Relaxed structures from a DFT study of W substituting for Ti at the coincidence interface of C54 TiSi2(001) with Ta-terminated WC-type TaN(0001)

They can include metastable forms and reference structures, such as a clean host or a free molecule. Learned potentials proposed many of the starting structures, and made any amorphous part.

A periodic cell (N57Si84Ta76Ti41W), relaxed in r2SCAN with the first 59 atoms held:
259
Lattice="11.873 4.1324 0 2.3153 12.3972 0 0.4343 0.3208 24.1686" pbc="T T T"
Si 9.677 5.184 0.043
Si 1.862 6.778 0.019
Si 11.534 9.243 0.044
Si 6.886 9.517 0.03
Si 9.254 13.651 0
Si 4.654 2.365 0.056
Si 4.646 5.151 0.074
Si 6.914 6.719 0.055
Si 11.966 6.687 0.053
Ti 7.105 4.066 0.214
Ti 4.449 7.797 0.209
Si 2.211 9.549 0.192
Ti 6.93 12.13 0.25
Si 11.642 14.684 0.176
Ti 2.358 3.856 0.275
Ti 9.185 8.05 0.252
Ti 11.47 12.011 0.262
Ti 2.332 12.211 0.251
Si 2.337 1.17 0.476
Si 9.191 10.695 0.472
N 4.454 2.196 20.539
N 1.575 2.393 20.547
N 8.96 4.377 20.502
N 6.085 4.59 20.497
N 3.201 4.788 20.518
N 10.556 6.762 20.51
N 7.686 6.989 20.485
N 4.837 7.207 20.481
N 1.982 7.398 20.511
N 12.201 9.172 20.499
N 9.325 9.377 20.541
N 6.466 9.595 20.469
N 3.54 9.807 20.475
N 8.063 11.978 20.526
N 5.159 12.203 20.525
N 12.563 14.166 20.527
N 9.671 14.342 20.477
N 14.159 16.542 20.509
N 10.945 11.767 20.552
Ta 7.452 3.585 21.884
Ta 4.952 8.907 21.865
Ta 6.556 11.261 21.943
Ta 8.157 13.649 21.947
Ta 4.6 3.892 22.011
Ta 1.677 4.059 21.974
Ta 11.893 5.793 21.985
Ta 8.993 6.063 21.969
Ta 6.201 6.26 21.992
Ta 3.402 6.442 21.974
Ta 10.73 8.451 21.969
Ta 7.803 8.623 21.984
Ta 2.095 9.028 22.011
Ta 12.369 10.837 21.98
Ta 3.634 11.432 21.972
Ta 11.091 13.462 21.982
Ta 12.641 15.888 22.016
Ta 2.965 1.464 22.104
Ta 9.436 11.041 22.095
Si 5.025 10.939 24.163
Ti 3.36 5.922 2.218
Ti 8.181 5.927 2.209
Si 8.249 3.184 2.305
Si 5.749 4.52 2.29
Si 10.54 4.507 2.311
Si 0.975 4.554 2.295
Si 5.794 7.326 2.286
Si 10.565 7.304 2.266
Si 3.293 8.661 2.298
Ti 5.722 10.053 2.285
Si 12.857 11.477 2.324
Ti 8.13 14.199 2.312
Ti 1.026 1.824 2.396
Si 3.486 3.157 2.384
Si 8.054 8.7 2.361
Ti 10.511 10.032 2.393
Si 3.422 11.454 2.38
Si 8.099 11.474 2.423
Si 5.76 12.788 2.427
Si 10.434 12.8 2.408
Ti 12.866 14.192 2.373
Si 8.126 4.549 4.435
Ti 5.773 5.918 4.445
Ti 10.544 5.925 4.436
Si 3.422 7.293 4.426
Si 8.194 7.294 4.421
Si 5.705 8.643 4.427
Si 1.016 0.4 4.482
Ti 3.424 1.802 4.522
Si 1.073 3.219 4.5
Si 5.843 3.204 4.477
Si 3.362 4.551 4.454
Si 10.478 8.631 4.486
Ti 3.367 10.033 4.462
Ti 8.117 10.048 4.496
Ti 12.883 10.054 4.466
Si 5.768 11.413 4.481
Si 10.515 11.446 4.498
Si 8.084 12.83 4.51
Si 12.84 12.802 4.486
Ti 10.489 14.22 4.491
Si 12.888 15.586 4.481
Ti 6.947 7.978 6.542
Si 2.17 2.482 6.636
Si 6.937 2.484 6.648
Ti 4.584 3.85 6.615
Ti 9.355 3.857 6.612
Si 2.239 5.226 6.627
Si 7.007 5.232 6.608
Si 11.759 5.276 6.583
Si 4.525 6.578 6.588
Si 9.293 6.56 6.566
Ti 2.198 7.957 6.585
Ti 11.695 7.984 6.625
Si 4.599 9.343 6.564
Si 9.353 9.375 6.591
Si 2.158 10.724 6.575
Si 11.663 10.726 6.6
Si 6.911 10.757 6.595
Ti 4.561 12.124 6.58
Ti 9.311 12.143 6.617
Si 6.978 13.53 6.641
Si 11.711 13.503 6.599
Si 6.927 9.382 8.647
Si 2.305 1.085 8.712
Si 4.678 5.253 8.736
Si 6.888 6.626 8.68
Ti 9.347 7.953 8.681
Si 2.246 9.373 8.673
Si 4.585 10.699 8.65
Si 9.26 10.719 8.7
Ti 11.703 12.111 8.722
Ti 14.038 16.268 8.677
Si 4.568 2.452 8.788
Ti 2.191 3.855 8.841
Si 9.399 5.228 8.794
Si 2.097 6.585 8.759
Si 11.675 6.594 8.783
Ti 4.547 7.965 8.77
Si 11.69 9.396 8.752
Ti 6.956 12.126 8.783
Si 9.392 13.513 8.787
Si 11.679 14.835 8.756
Ti 7.015 3.864 8.854
Si 8.043 8.631 10.603
Si 3.482 11.504 10.601
Ti 1.183 1.794 10.818
W 3.357 5.746 10.791
Ti 8.003 5.982 10.807
Ti 10.343 9.945 10.83
Ti 5.754 10.041 10.822
Ti 13.037 14.262 10.815
Si 12.962 11.595 10.915
Si 10.476 12.613 10.906
Ti 8.223 14.389 10.867
Si 3.431 3.136 10.997
Si 8.498 3.101 11.034
Si 5.751 4.624 11.005
Si 10.787 4.617 11.023
Si 10.361 7.174 11.04
Si 5.695 7.42 11.028
Si 12.659 8.818 11.025
Si 5.786 12.679 11.028
Si 3.416 8.514 11.086
Si 8.082 11.552 11.074
Ta 7.822 8.65 13.145
Ta 3.669 11.476 13.141
Ta 2.988 1.508 13.228
Ta 4.588 3.869 13.243
Ta 6.18 6.234 13.242
Ta 11.022 13.503 13.229
Ta 7.378 3.67 13.274
Ta 1.78 4.048 13.276
Ta 11.934 5.8 13.277
Ta 9.115 6.056 13.266
Ta 3.311 6.522 13.327
Ta 10.757 8.443 13.265
Ta 4.94 8.874 13.294
Ta 2.015 9.056 13.276
Ta 12.337 10.781 13.252
Ta 9.472 11.071 13.262
Ta 6.542 11.26 13.299
Ta 12.593 15.801 13.255
Ta 8.152 13.593 13.368
N 4.467 2.201 14.746
N 1.584 2.399 14.729
N 8.94 4.371 14.728
N 6.065 4.597 14.748
N 10.583 6.782 14.744
N 7.705 6.985 14.687
N 12.234 9.14 14.742
N 9.329 9.377 14.689
N 6.447 9.59 14.712
N 3.545 9.818 14.712
N 10.945 11.775 14.72
N 5.155 12.208 14.707
N 12.542 14.154 14.733
N 9.659 14.384 14.743
N 14.147 16.534 14.698
N 3.217 4.824 14.752
N 4.838 7.202 14.752
N 1.918 7.419 14.765
N 8.055 11.952 14.77
Ta 7.827 8.649 16.14
Ta 3.665 11.477 16.144
Ta 2.965 1.467 16.172
Ta 7.464 3.647 16.169
Ta 4.58 3.863 16.179
Ta 1.709 4.075 16.178
Ta 11.96 5.817 16.168
Ta 9.081 6.043 16.16
Ta 6.206 6.263 16.163
Ta 3.323 6.477 16.187
Ta 10.704 8.43 16.168
Ta 4.94 8.87 16.161
Ta 2.054 9.087 16.172
Ta 12.315 10.823 16.176
Ta 9.438 11.034 16.174
Ta 6.551 11.255 16.171
Ta 11.046 13.43 16.17
Ta 8.164 13.646 16.19
Ta 12.656 15.826 16.163
N 4.461 2.191 17.634
N 1.587 2.406 17.631
N 8.966 4.371 17.614
N 6.083 4.588 17.618
N 3.204 4.801 17.63
N 10.581 6.764 17.619
N 7.704 6.986 17.609
N 4.826 7.2 17.615
N 1.941 7.416 17.628
N 12.201 9.154 17.626
N 9.321 9.375 17.618
N 6.444 9.592 17.607
N 3.553 9.815 17.608
N 10.935 11.763 17.627
N 8.056 11.976 17.628
N 5.164 12.203 17.618
N 12.547 14.158 17.621
N 9.667 14.37 17.623
N 14.159 16.548 17.614
Ta 4.942 8.869 19.046
Ta 2.963 1.467 19.097
Ta 7.466 3.641 19.058
Ta 4.582 3.856 19.081
Ta 1.703 4.074 19.082
Ta 11.955 5.819 19.077
Ta 9.081 6.039 19.064
Ta 6.202 6.255 19.059
Ta 3.327 6.466 19.073
Ta 10.698 8.433 19.075
Ta 7.825 8.655 19.058
Ta 2.058 9.084 19.072
Ta 12.32 10.821 19.08
Ta 9.442 11.038 19.095
Ta 6.555 11.261 19.067
Ta 3.668 11.478 19.063
Ta 11.053 13.425 19.076
Ta 8.166 13.643 19.076
Ta 12.661 15.822 19.073

A periodic cell (N57Si84Ta76Ti41W), relaxed in r2SCAN with the first 59 atoms held:
259
Lattice="11.873 4.1324 0 2.3153 12.3972 0 0.4343 0.3208 24.1686" pbc="T T T"
Si 9.677 5.184 0.043
Si 1.862 6.778 0.019
Si 11.534 9.243 0.044
Si 6.886 9.517 0.03
Si 9.254 13.651 0
Si 4.654 2.365 0.056
Si 4.646 5.151 0.074
Si 6.914 6.719 0.055
Si 11.966 6.687 0.053
Ti 7.105 4.066 0.214
Ti 4.449 7.797 0.209
Si 2.211 9.549 0.192
Ti 6.93 12.13 0.25
Si 11.642 14.684 0.176
Ti 2.358 3.856 0.275
Ti 9.185 8.05 0.252
Ti 11.47 12.011 0.262
Ti 2.332 12.211 0.251
Si 2.337 1.17 0.476
Si 9.191 10.695 0.472
N 4.454 2.196 20.539
N 1.575 2.393 20.547
N 8.96 4.377 20.502
N 6.085 4.59 20.497
N 3.201 4.788 20.518
N 10.556 6.762 20.51
N 7.686 6.989 20.485
N 4.837 7.207 20.481
N 1.982 7.398 20.511
N 12.201 9.172 20.499
N 9.325 9.377 20.541
N 6.466 9.595 20.469
N 3.54 9.807 20.475
N 8.063 11.978 20.526
N 5.159 12.203 20.525
N 12.563 14.166 20.527
N 9.671 14.342 20.477
N 14.159 16.542 20.509
N 10.945 11.767 20.552
Ta 7.452 3.585 21.884
Ta 4.952 8.907 21.865
Ta 6.556 11.261 21.943
Ta 8.157 13.649 21.947
Ta 4.6 3.892 22.011
Ta 1.677 4.059 21.974
Ta 11.893 5.793 21.985
Ta 8.993 6.063 21.969
Ta 6.201 6.26 21.992
Ta 3.402 6.442 21.974
Ta 10.73 8.451 21.969
Ta 7.803 8.623 21.984
Ta 2.095 9.028 22.011
Ta 12.369 10.837 21.98
Ta 3.634 11.432 21.972
Ta 11.091 13.462 21.982
Ta 12.641 15.888 22.016
Ta 2.965 1.464 22.104
Ta 9.436 11.041 22.095
Si 5.025 10.939 24.163
Ti 3.36 5.928 2.22
Ti 8.181 5.933 2.208
Si 8.249 3.189 2.305
Si 5.748 4.528 2.289
Si 10.539 4.515 2.31
Si 0.974 4.56 2.293
Si 5.795 7.331 2.286
Si 10.565 7.308 2.27
Si 3.293 8.667 2.302
Ti 5.723 10.057 2.286
Si 12.858 11.482 2.323
Ti 8.13 14.205 2.312
Ti 1.026 1.829 2.4
Si 3.486 3.164 2.387
Si 8.052 8.704 2.36
Ti 10.511 10.036 2.393
Si 3.423 11.458 2.38
Si 8.1 11.479 2.422
Si 5.762 12.795 2.428
Si 10.433 12.803 2.405
Ti 12.866 14.198 2.375
Si 8.114 4.556 4.431
Ti 5.768 5.927 4.446
Ti 10.538 5.927 4.439
Si 3.418 7.3 4.434
Si 8.191 7.301 4.421
Si 5.702 8.649 4.426
Si 1.014 0.402 4.483
Ti 3.42 1.809 4.524
Si 1.071 3.232 4.503
Si 5.834 3.214 4.477
Si 3.357 4.561 4.46
Si 10.478 8.635 4.488
Ti 3.363 10.045 4.468
Ti 8.115 10.054 4.494
Ti 12.88 10.062 4.465
Si 5.767 11.421 4.479
Si 10.514 11.45 4.497
Si 8.078 12.836 4.508
Si 12.835 12.803 4.483
Ti 10.479 14.227 4.484
Si 12.878 15.597 4.481
Ti 6.942 7.982 6.547
Si 2.168 2.497 6.643
Si 6.926 2.494 6.639
Ti 4.577 3.862 6.625
Ti 9.35 3.868 6.607
Si 2.234 5.243 6.639
Si 6.999 5.241 6.607
Si 11.78 5.322 6.588
Si 4.518 6.58 6.596
Si 9.291 6.565 6.566
Ti 2.19 7.976 6.595
Ti 11.696 8 6.635
Si 4.592 9.347 6.562
Si 9.352 9.384 6.588
Si 2.132 10.715 6.584
Si 11.667 10.737 6.599
Si 6.91 10.768 6.588
Ti 4.555 12.137 6.58
Ti 9.312 12.157 6.611
Si 6.976 13.541 6.64
Si 11.705 13.523 6.585
Si 6.935 9.392 8.645
Si 4.609 10.695 8.636
Si 2.291 1.094 8.704
Si 6.875 6.633 8.69
Ti 9.342 7.959 8.677
Si 2.246 9.382 8.688
Si 9.253 10.73 8.687
Ti 11.697 12.142 8.711
Si 11.689 14.864 8.748
W 14.039 16.29 8.675
Si 4.582 2.478 8.797
Ti 7.011 3.87 8.848
Si 9.403 5.23 8.784
Si 4.625 5.27 8.769
Si 2.115 6.599 8.772
Si 11.67 6.62 8.794
Ti 4.546 7.985 8.765
Si 11.685 9.427 8.762
Ti 6.945 12.133 8.778
Si 9.375 13.516 8.779
Ti 2.173 3.863 8.868
Si 8.023 8.614 10.598
Si 3.5 11.455 10.597
Ti 1.176 1.763 10.807
Ti 8.024 5.971 10.801
Ti 10.295 9.937 10.822
Ti 5.76 10.06 10.813
Ti 13.021 14.28 10.806
Ti 3.31 5.755 10.859
Si 12.92 11.63 10.9
Si 10.455 12.61 10.9
Ti 8.237 14.391 10.861
Si 3.447 3.096 11.006
Si 8.486 3.107 11.021
Si 5.746 4.648 11.01
Si 10.727 4.643 11.003
Si 10.357 7.175 11.027
Si 5.728 7.448 11.016
Si 5.78 12.692 11.03
Si 3.421 8.603 11.057
Si 12.576 8.866 11.066
Si 8.073 11.572 11.08
Ta 7.819 8.652 13.141
Ta 3.661 11.472 13.136
Ta 2.985 1.501 13.24
Ta 4.587 3.868 13.247
Ta 6.18 6.231 13.242
Ta 12.351 10.764 13.237
Ta 11.027 13.495 13.223
Ta 12.598 15.798 13.243
Ta 7.379 3.672 13.266
Ta 1.784 4.043 13.275
Ta 11.936 5.799 13.271
Ta 9.11 6.062 13.269
Ta 10.752 8.439 13.263
Ta 4.937 8.865 13.284
Ta 2.019 9.035 13.261
Ta 9.476 11.071 13.263
Ta 6.538 11.258 13.296
Ta 3.326 6.506 13.383
Ta 8.152 13.59 13.36
N 4.468 2.196 14.749
N 1.584 2.394 14.733
N 8.942 4.369 14.723
N 6.067 4.595 14.747
N 10.585 6.778 14.744
N 7.709 6.986 14.69
N 12.238 9.134 14.737
N 9.33 9.376 14.689
N 6.446 9.587 14.709
N 3.544 9.812 14.707
N 10.948 11.771 14.716
N 5.154 12.204 14.706
N 12.546 14.151 14.724
N 9.661 14.379 14.736
N 14.149 16.531 14.693
N 3.218 4.809 14.764
N 4.847 7.201 14.76
N 1.92 7.414 14.765
N 8.056 11.949 14.766
Ta 7.827 8.648 16.14
Ta 3.665 11.474 16.142
Ta 2.966 1.463 16.174
Ta 7.466 3.644 16.166
Ta 4.583 3.857 16.183
Ta 1.709 4.069 16.181
Ta 11.96 5.814 16.166
Ta 9.083 6.04 16.16
Ta 6.209 6.261 16.166
Ta 3.325 6.472 16.192
Ta 10.704 8.428 16.167
Ta 4.941 8.869 16.161
Ta 2.054 9.085 16.169
Ta 12.316 10.82 16.174
Ta 9.439 11.032 16.172
Ta 6.552 11.253 16.169
Ta 11.048 13.427 16.165
Ta 8.166 13.643 16.187
Ta 12.657 15.823 16.158
N 4.463 2.188 17.634
N 1.587 2.403 17.632
N 8.967 4.369 17.611
N 6.085 4.585 17.618
N 3.205 4.798 17.633
N 10.582 6.762 17.619
N 7.706 6.985 17.609
N 4.827 7.199 17.616
N 1.941 7.415 17.628
N 12.201 9.152 17.625
N 9.322 9.373 17.617
N 6.445 9.59 17.606
N 3.553 9.813 17.606
N 10.936 11.761 17.625
N 8.057 11.975 17.627
N 5.164 12.201 17.618
N 12.549 14.156 17.618
N 9.669 14.368 17.621
N 14.159 16.546 17.612
Ta 4.942 8.868 19.045
Ta 2.964 1.465 19.098
Ta 7.467 3.639 19.056
Ta 4.583 3.855 19.082
Ta 1.703 4.073 19.084
Ta 11.955 5.817 19.077
Ta 9.082 6.038 19.064
Ta 6.202 6.253 19.06
Ta 3.327 6.465 19.075
Ta 10.699 8.432 19.074
Ta 7.826 8.654 19.058
Ta 2.058 9.083 19.071
Ta 12.32 10.82 19.079
Ta 9.443 11.038 19.095
Ta 6.556 11.259 19.066
Ta 3.668 11.477 19.062
Ta 11.054 13.424 19.074
Ta 8.168 13.642 19.076
Ta 12.662 15.821 19.071

A periodic cell (N57Si84Ta76Ti41W), relaxed in r2SCAN with the first 59 atoms held:
259
Lattice="11.873 4.1324 0 2.3153 12.3972 0 0.4343 0.3208 24.1686" pbc="T T T"
Si 9.677 5.184 0.043
Si 1.862 6.778 0.019
Si 11.534 9.243 0.044
Si 6.886 9.517 0.03
Si 9.254 13.651 0
Si 4.654 2.365 0.056
Si 4.646 5.151 0.074
Si 6.914 6.719 0.055
Si 11.966 6.687 0.053
Ti 7.105 4.066 0.214
Ti 4.449 7.797 0.209
Si 2.211 9.549 0.192
Ti 6.93 12.13 0.25
Si 11.642 14.684 0.176
Ti 2.358 3.856 0.275
Ti 9.185 8.05 0.252
Ti 11.47 12.011 0.262
Ti 2.332 12.211 0.251
Si 2.337 1.17 0.476
Si 9.191 10.695 0.472
N 4.454 2.196 20.539
N 1.575 2.393 20.547
N 8.96 4.377 20.502
N 6.085 4.59 20.497
N 3.201 4.788 20.518
N 10.556 6.762 20.51
N 7.686 6.989 20.485
N 4.837 7.207 20.481
N 1.982 7.398 20.511
N 12.201 9.172 20.499
N 9.325 9.377 20.541
N 6.466 9.595 20.469
N 3.54 9.807 20.475
N 8.063 11.978 20.526
N 5.159 12.203 20.525
N 12.563 14.166 20.527
N 9.671 14.342 20.477
N 14.159 16.542 20.509
N 10.945 11.767 20.552
Ta 7.452 3.585 21.884
Ta 4.952 8.907 21.865
Ta 6.556 11.261 21.943
Ta 8.157 13.649 21.947
Ta 4.6 3.892 22.011
Ta 1.677 4.059 21.974
Ta 11.893 5.793 21.985
Ta 8.993 6.063 21.969
Ta 6.201 6.26 21.992
Ta 3.402 6.442 21.974
Ta 10.73 8.451 21.969
Ta 7.803 8.623 21.984
Ta 2.095 9.028 22.011
Ta 12.369 10.837 21.98
Ta 3.634 11.432 21.972
Ta 11.091 13.462 21.982
Ta 12.641 15.888 22.016
Ta 2.965 1.464 22.104
Ta 9.436 11.041 22.095
Si 5.025 10.939 24.163
Ti 3.358 5.926 2.219
Ti 8.179 5.932 2.213
Si 8.247 3.188 2.305
Si 5.746 4.525 2.289
Si 10.54 4.513 2.313
Si 0.972 4.558 2.294
Si 5.793 7.33 2.287
Si 10.565 7.303 2.265
Si 3.291 8.666 2.298
Ti 5.72 10.057 2.285
Si 12.856 11.481 2.324
Ti 8.129 14.203 2.312
Ti 1.025 1.828 2.395
Si 3.484 3.16 2.387
Si 8.051 8.706 2.359
Ti 10.508 10.034 2.396
Si 3.42 11.46 2.382
Si 8.097 11.476 2.425
Si 5.76 12.793 2.428
Si 10.431 12.803 2.404
Ti 12.864 14.197 2.372
Si 8.114 4.55 4.433
Ti 5.763 5.925 4.444
Ti 10.535 5.934 4.44
Si 3.416 7.299 4.43
Si 8.182 7.304 4.424
Si 5.691 8.648 4.426
Si 1.004 0.407 4.482
Ti 3.414 1.807 4.526
Si 1.07 3.225 4.501
Si 5.831 3.209 4.477
Si 3.354 4.556 4.459
Si 10.475 8.628 4.487
Ti 3.357 10.04 4.463
Ti 8.108 10.049 4.499
Ti 12.88 10.06 4.464
Si 5.756 11.42 4.478
Si 10.511 11.454 4.497
Si 8.076 12.835 4.51
Si 12.833 12.808 4.483
Ti 10.479 14.225 4.486
Si 12.876 15.591 4.482
Ti 6.94 7.986 6.547
Si 2.163 2.5 6.646
Si 6.931 2.491 6.644
Ti 4.585 3.866 6.624
Ti 9.343 3.868 6.611
Si 2.239 5.24 6.632
Si 6.995 5.242 6.602
Si 11.751 5.296 6.584
Si 9.266 6.539 6.575
Si 4.511 6.58 6.592
Ti 2.182 7.964 6.588
Ti 11.69 8 6.631
Si 4.587 9.349 6.563
Si 9.37 9.409 6.594
Si 2.149 10.74 6.577
Si 11.661 10.729 6.592
Si 6.905 10.77 6.588
Ti 4.553 12.139 6.58
Ti 9.304 12.145 6.616
Si 6.97 13.539 6.642
Si 11.699 13.515 6.593
Si 6.892 9.41 8.636
Si 4.562 10.714 8.648
Si 2.299 1.095 8.716
Si 6.881 6.632 8.674
W 9.325 7.961 8.673
Si 2.232 9.39 8.676
Si 9.238 10.74 8.698
Ti 11.674 12.123 8.71
Si 11.668 14.844 8.748
Ti 14.025 16.29 8.679
Si 4.566 2.47 8.795
Si 9.384 5.237 8.789
Si 4.606 5.262 8.768
Si 2.119 6.611 8.769
Si 11.65 6.625 8.792
Ti 4.546 7.985 8.764
Si 11.663 9.405 8.762
Ti 6.944 12.134 8.78
Si 9.38 13.53 8.779
Ti 2.167 3.87 8.86
Ti 7.005 3.877 8.854
Si 7.991 8.656 10.598
Si 3.469 11.506 10.601
Ti 1.157 1.79 10.811
Ti 7.998 6.004 10.796
Ti 10.292 9.943 10.819
Ti 5.748 10.064 10.815
Ti 13.024 14.289 10.811
Ti 3.289 5.739 10.852
Si 12.904 11.632 10.894
Si 10.441 12.612 10.905
Ti 8.218 14.381 10.867
Si 3.448 3.087 11.002
Si 8.479 3.086 11.031
Si 5.747 4.638 11.014
Si 10.766 4.632 11.022
Si 10.378 7.174 11.014
Si 5.703 7.447 11.03
Si 5.769 12.696 11.018
Si 3.411 8.573 11.057
Si 12.563 8.849 11.058
Si 8.066 11.555 11.082
Ta 7.825 8.649 13.142
Ta 3.668 11.468 13.138
Ta 2.989 1.5 13.238
Ta 4.586 3.869 13.247
Ta 6.188 6.229 13.245
Ta 12.352 10.763 13.235
Ta 11.027 13.496 13.224
Ta 7.38 3.671 13.269
Ta 1.783 4.042 13.273
Ta 11.939 5.797 13.281
Ta 9.116 6.058 13.258
Ta 10.752 8.439 13.255
Ta 4.943 8.867 13.285
Ta 2.019 9.037 13.259
Ta 9.479 11.075 13.264
Ta 6.544 11.26 13.296
Ta 12.595 15.798 13.253
Ta 3.33 6.51 13.372
Ta 8.153 13.594 13.368
N 1.587 2.396 14.734
N 8.943 4.372 14.725
N 6.068 4.596 14.749
N 10.585 6.779 14.742
N 7.712 6.986 14.687
N 12.237 9.133 14.734
N 9.331 9.376 14.687
N 6.449 9.588 14.708
N 3.546 9.812 14.706
N 10.949 11.772 14.716
N 5.157 12.204 14.706
N 12.547 14.149 14.726
N 9.663 14.381 14.739
N 14.149 16.529 14.696
N 4.469 2.197 14.751
N 3.219 4.81 14.76
N 4.849 7.202 14.759
N 1.923 7.413 14.762
N 8.058 11.95 14.768
Ta 7.829 8.648 16.139
Ta 3.666 11.474 16.142
Ta 2.967 1.463 16.174
Ta 7.467 3.645 16.167
Ta 4.584 3.858 16.183
Ta 1.71 4.07 16.179
Ta 11.961 5.815 16.168
Ta 9.084 6.041 16.158
Ta 6.21 6.261 16.166
Ta 3.326 6.472 16.189
Ta 10.705 8.428 16.165
Ta 4.943 8.869 16.16
Ta 2.056 9.084 16.168
Ta 12.317 10.819 16.172
Ta 9.441 11.032 16.173
Ta 6.553 11.253 16.17
Ta 11.05 13.427 16.166
Ta 8.167 13.643 16.189
Ta 12.658 15.823 16.16
N 4.463 2.189 17.635
N 1.588 2.404 17.632
N 8.968 4.369 17.612
N 6.085 4.586 17.619
N 3.206 4.798 17.632
N 10.582 6.762 17.618
N 7.707 6.985 17.609
N 4.828 7.199 17.615
N 1.942 7.414 17.627
N 12.202 9.152 17.625
N 9.323 9.373 17.617
N 6.446 9.59 17.606
N 3.554 9.813 17.605
N 10.938 11.761 17.625
N 8.058 11.975 17.628
N 5.165 12.201 17.618
N 12.55 14.155 17.619
N 9.67 14.368 17.622
N 14.16 16.546 17.613
Ta 4.942 8.868 19.045
Ta 2.964 1.465 19.098
Ta 7.467 3.639 19.057
Ta 4.584 3.855 19.082
Ta 1.703 4.074 19.083
Ta 11.956 5.818 19.077
Ta 9.082 6.038 19.064
Ta 6.203 6.254 19.06
Ta 3.328 6.465 19.074
Ta 10.699 8.432 19.074
Ta 7.826 8.654 19.058
Ta 2.059 9.082 19.071
Ta 12.321 10.82 19.079
Ta 9.443 11.038 19.095
Ta 6.556 11.259 19.066
Ta 3.668 11.477 19.062
Ta 11.055 13.424 19.075
Ta 8.168 13.642 19.076
Ta 12.662 15.821 19.071
